Calculated properties

HSE06 with spin-orbit coupling where it matters, over all directions gives ZnBPO (space group R3m) a mean electron mass of 0.29 electron masses.

DFT-r2SCAN predicts that the cobalt copper aluminum silicide Co₃CuAl₄Si₂ (space group P3̄m1) (spin-orbit: if heavy) has a phonon-limited resistivity at 300 K along the best direction in r2SCAN, with any correction for spin-orbit coupling of 10.65 μΩ cm, a ratio of the highest to the lowest resistivity by direction in r2SCAN, with any correction for spin-orbit coupling of 1.19, a phonon-limited resistivity at 77 K by Ziman's formula in r2SCAN, with any correction for spin-orbit coupling of 0.85 μΩ cm, a rise of the phonon-limited resistivity with temperature at 300 K in r2SCAN, with any correction for spin-orbit coupling of 0.417 % per K, a Drude lifetime of the electrons at 300 K in r2SCAN, with any correction for spin-orbit coupling of 30.8 fs and a plasma energy in r2SCAN of 3.76 eV.

r2SCAN+U predicts that the iridium vanadium oxide IrV₇O₁₆ (space group Cmmm) has a shear modulus of 124 GPa and a Young's modulus of 322 GPa.

r2SCAN+rVV10 predicts that Ni₂RhIr₂ intermetallic (space group Cm) has a mean ε2 of the transitions between bands from 800 to 2500 nm of 97.5, a mean absorption of a small sphere in water from 700 to 1350 nm of 1.8 μm² per μm³ and a mean absorption of a small sphere in water from 400 to 700 nm of 7.4 μm² per μm³.

DFT-r2SCAN gives zinc-blende mercury(II) selenide an energy of formation of -0.26 eV per atom. Experiment gives it a formation enthalpy of -10.4 kcal/mol (298 K).

DFT-r2SCAN predicts that the hafnium aluminum carbide Hf₂Al₄C₅ (space group R3̄m) has a density of 6.73 g/cm³, an energy above competing phases of 19 meV/atom, a cohesive energy of 6.47 eV/atom and a states at Fermi level of 0.16 per eV per atom.

strained cells' levels (r2SCAN, without spin-orbit coupling) predicts that KSrBiTeO₆ (space group P2₁) (temperature: 300, bands: hse06, carriers: holes, doping: 19) has a holes' deformation potential of 3.3 eV.

r2SCAN+D4 predicts that orthorhombic GeS (space group Pnma) has a density of 4.14 g/cm³ and an energy above competing phases of 35 meV/atom. When it is measured, the density is 4.24 g/cm³ (orthorhombic).